First-principles data

[r²SCAN ΔSCF on r²SCAN+rVV10 geometries] OH-terminated anatase TiO2(001) (4.7 terminal OH nm⁻²), surface Ti atom (bonded to 5 O, and to Cl of the adsorbate; 1.6 Å below the adsorbate-free surface's top heavy atom; one of 2 alike) beside intact adsorbed TiCl4, areal coverage of 0.78 per square nanometer (remark: its lab check passed, but had no case like this; the real surface's full reconstruction is left out; its calibration, in a metal, may not carry over; a bond of the surface opens; less sure for a transition metal in a compound): Ti 2p3/2 core ionization energy (relative to the vacuum level of the surface with no adsorbate, calibrated using one experimental peak) = 463.36 eV
[PBEsol ΔSCF on r²SCAN+rVV10 geometries] bare C54-TiSi2(001), surface Ti atom (bonded to 6 Si, and to C of the adsorbate; 0.1 Å below the adsorbate-free surface's top heavy atom; one of 2 alike) beside reacted CF (split into C (on Si and Ti) and F (on Ti)), coverage 0.64 per nm² (remark: its lab check passed, but had no case like this; the thin slab distorts; the surface is metastable, as it has a lower form; its calibration, in a metal, may not carry over; other products may be lower): Ti 2p3/2 binding energy (referenced to the Fermi level, calibrated to one measured line) = 453.81 eV